{"compound": "Ir(111)-(2×2)-O (θ = 1/4, fcc sites)", "system": "surface Ir atom (bonded to H and 9 Ir; 1.2 Å below the adsorbate-free surface's top heavy atom; one of 3 alike) beside intact adsorbed Al(NMe2)3, surface coverage 0.98 nm⁻²", "method": "PBEsol ΔSCF on r²SCAN+rVV10 geometries", "remark": "its lab check passed, but had no case like this", "core-level Ir 4f7/2 binding energy (from the Fermi level, calibrated to one measured line) [eV]": 60.35, "core-level Ir 4f7/2 binding-energy shift (relative to the substrate's own line) [eV]": -0.45}